| formula | space group | case | functional | volume [Å³/atom] |
|---|---|---|---|---|
| CoAgAl2 | P4/mmm, tetragonal | ferromagnetic (001) planes stacked antiferromagnetically | PBEsol | 14 |
| SiGe | Imm2, orthorhombic | - | MACE-MPA-0 (machine-learned potential) | 22 |